TlLi₂ICl₂ (space group I4̄2m, no. 121) | DFT (LDA) (remark: doubtful) | hole effective mass (harmonic mean over directions) 1.037 mₑ